Calculated properties

Within rev-vdW-DF2//r2SCAN+rVV10, the reaction MeSH → CH3S* + H* (by C-H scission; MeSH = methanethiol) on clean (111) surface of copper (supercell area of 0.88 nm²) (remark: r2SCAN+rVV10 missed its lab check on barriers) is found to have a barrier height measured from the adsorbed state of 1.49 eV and an apparent barrier (transition state vs. separated reactants) of 0.81 eV.
Within HSE06+rVV10 on r2SCAN+rVV10 geometries, one Ni atom on free-standing monolayer 1H-WSe2 with one Se vacancy in the upper face (remark: the same calculation in r2SCAN+rVV10 missed its lab check) is found to have an adsorption energy at the most stable site, relative to the isolated atom (positive = bound) of 3.60 eV and an energy at the global minimum site vs. adatom on the pristine sheet of -1.81 eV.
a supported Mo_3 cluster on bare RuAl(110) (lowest-energy geometry found, no chemical reaction with the support) was studied in r2SCAN+rVV10 (remark: this method missed its lab check; the program warned about an electronic state; the slab's magnetism may be an artefact), where its per-atom dissociation energy of the supported cluster into isolated adatoms equals 0.22 eV, its E_(N−1) + E1 − EN (adsorbed clusters and isolated adatom) equals 0.54 eV, its energy per atom relative to the bulk metal equals 1.24 eV and its per-atom atomization energy of the supported cluster, to free atoms and the bare surface equals 4.74 eV.
O incorporated on the S sublattice (OS) in cubic cadmium sulfide (space group #216) (under the most favourable growth conditions for the dopant, Δμ_O = -1.89 eV and Δμ_S = -0.99 eV relative to the elemental phases) was studied in r2SCAN with HSE06 band edges (remark: the defect may not keep this charge in a larger cell; not checked against measurements), where its E_f(q = -1, EF = E_VBM) equals 3.40 eV.
Within r2SCAN on r2SCAN+rVV10 geometries, an Al atom (in C2H6AlO3; bonded to 2 C and O, and to 2 O of the surface) of the adsorbed product of the step O-AlMe2* + O3 → O-AlMe(CH2-OOOH)* (earlier: AlMe3 monomer binds at O-H and loses Me as CH4) on hydroxylated α-Al2O3(0001) termination with 15.3 μ-OH/nm² (surface coverage 0.73 nm⁻²) (remark: the product may have lower forms) is found to have a Bader charge on Al in the ground state of 2.39 e, an Al Bader charge (core-hole state, incl. hole charge) of 2.57 e and an adsorbate Bader electron gain in the core-hole state (overstates charge transfer) of 0.26.
near-interface oxygen vacancy in a-Al2O3/a-InGaZn4O7 (0.2 Å into the amorphous Al2O3 from interface 1, total charge 0, reaction: the O vacancy + H2 → 2 H on its cations) was studied in r2SCAN+rVV10 + transition-state theory with a kT/h prefactor (remark: one path at one site in one model; not checked against measurements), where its log10 kf (kf in s⁻¹, ZPE-corrected) at 125 °C equals 5.8, its log10 kf (kf in s⁻¹, ZPE-corrected) at 400 °C equals 8.9, its common logarithm of the zero-point-corrected back-reaction rate in s⁻¹ at 125 °C equals -4.5 and its common logarithm of the zero-point-corrected back-reaction rate in s⁻¹ at 400 °C equals 2.9.
Within rev-vdW-DF2, the step with initial state CO* and final state C* + O* on Rh (111) (remark: not checked against measurements) is found to have a reaction energy at infinite separation of the adsorbed species of 0.96 eV.
perovskite SrTiO3 with 1 La and 1 Na both substituting for Sr per 8 formula units (most stable configuration found, fully relaxed, C2 symmetry, pseudocubic a ≤ b ≤ c, clamped single-domain values at 0 K) was studied in r2SCAN+rVV10 with PBEsol's Born charges and ε∞ (remark: this method missed its lab check; a very soft mode makes the permittivity uncertain along one axis; functionals disagree over twofold along one direction; functionals disagree on whether it's polar; the cell is polar, so this may be a frozen ferroelectric's response; omits the quantum motion that keeps real SrTiO3 non-polar), where its average static dielectric constant equals 830, its static dielectric constant ε0 in the a direction equals 860, its static κ along the b axis equals 860 and its static dielectric constant along c equals 780.
the antipolar Pbca phase of Hf0.25Zr0.75O2 with uncompensated oxygen vacancies at 3.12% of the oxygen sites (fully relaxed, single Zr24Hf8O62 SQS) was studied in DFT (PBEsol) (remark: not checked against measurements), where its calculated band gap (counting any defect levels) equals 1.31 eV.
Within PBE0-D3(BJ)//ωB97X-D3(BJ), the vapor-phase conversion of ScCl3 and SiH2Cl2 into ScHCl2 and SiHCl3 by exchange of ligands (remark: not checked against measurements) is found to have a ΔHTS (298 K, singlet, step 1 of 2, vs. separated reactants) of 36.1 kJ mol⁻¹.
Within LAK on r2SCAN geometries, an O atom (bonded to 3 In; 3.42 Å from the defect) at an O vacancy (charge +2; the missing O was bonded to 2 In and 1 Ga; nearest metals Ga at 2.1 Å, In at 2.5 Å, In at 2.5 Å, Ga at 2.6 Å and Ga at 3.3 Å) in amorphous-phase InGaZnO4 (remark: such values missed their lab check; a learned potential made the glass) is found to have a C_Q (e²qQ/h) of ¹⁷O of 4.52 MHz.
Within HSE06-D3(BJ) on r2SCAN+rVV10 geometries, a stack of MoS2, MoS2 and WS2 (bottom to top) in AbA BaB CbC stacking (sites lettered from the bottom, anions in capitals, strained to a common lattice) (remark: not checked against measurements) is found to have a potential step (top vacuum minus bottom vacuum) of 74.0 mV and a 2D electric polarization along the upward surface normal of 0.655 pC/m.